Computed values

Within r²SCAN+SOC, the Y3Cu2Zn4(001) surface (C2/m) (15.1 Å slab) (remark: doubtful: it includes the strain energy of another functional's geometry) is found to have a surface energy of 1.06 J/m2. Within GGA-PBEsol, the LaNi2Al5(010) surface (Immm) (10.5 Å slab) is found to have a surface energy of 1.71 J/m2. Within r²SCAN+D3(BJ)-ATM, the (010) surface of V4Pd (Fmmm) (6.4 Å film) is found to have a surface energy of 2.68 J/m2. The (100) surface of Nb2TiVO8 (Imm2) (10.0 Å film) was studied in HSE06 hybrid DFT (remark: doubtful: it includes the strain energy of another functional's geometry), where its surface energy equals 0.46 J/m2.